Computed values

Ag at the fcc Cu Σ7 (321)[-111] symmetric tilt GB, most compressed Cu substitutional site, solute coverage 1/0.96 nm⁻² | r²SCAN (remark: this method missed its lab check) | solute segregation energy, referenced to a substitutional site in bulk Cu (negative values favour segregation) 0.10 eV